Calculated properties

Within r²SCAN with semicore states, a Ga atom (bonded to 4 O at 1.81 to 1.91 Å) in low-density a-InGaZnO4 (ρ = 5.24 g/cm³) (undefected host, quenched structure no. 2) (remark: such values missed their lab check; a learned potential made the glass) is found to have a ⁷¹Ga NMR quadrupolar coupling parameter C_Q of 23.0 MHz.